Computed values

vdW-DF-cx gives Hf$_{3}$InN (space group Pm$\bar{3}$m) a volume of 17.5 Å3/atom.

DFT-PBEsol predicts that Sc$_{2}$ZrTiAg$_{8}$ (space group I4/mmm) has a bulk modulus K of 117 GPa.

mBEEF predicts that In$_{4}$AlAs$_{5}$ (space group Imm2) has an electron effective mass m* of 0.03 m_0.

DFT-HSE06 predicts that Ga$_{3}$AlP$_{3}$Sb (space group R3m) has a D$_{calc}$ of 4.178 g cm⁻³, a mean nearest-neighbour (NN) spacing of 2.421 angstrom, a lattice parameter a of 7.972 angstrom, a cell parameter along the c axis of 9.767 angstrom and a mean Ga–neighbor distance (4 nearest neighbors) of 2.444 angstrom.

DFT-HSE06 gives monoclinic ZnMoO$_{4}$ (-4.5% biaxial strain in the (100) plane, other dimensions held) a lowest q = 0 optical phonon frequency ν$_{opt}$ (minus sign if imaginary) of 117.6 cm^-1.

DFT-r2SCAN gives TaNi$_{5}$ (space group P$\bar{6}$2m) (-3% uniaxial strain along [0001]) a mean lateral strain ε$_{lat}$ of 0.957 %.

DFT (LDA) predicts that zinc-blende MgSe (+1.6% biaxial strain in the (001) plane, other dimensions held) has a computed E$_{g}$^dir of 2.231 eV. Experimentally, unstrained MgSe (zincblende, F-43m) has a band gap of 4.0 eV.

DFT-r2SCAN predicts that Al3P2As (space group P-4m2) (at 3 GPa) (remark: without LO-TO splitting) has a top zone-centre optical mode of 490 cm^-1.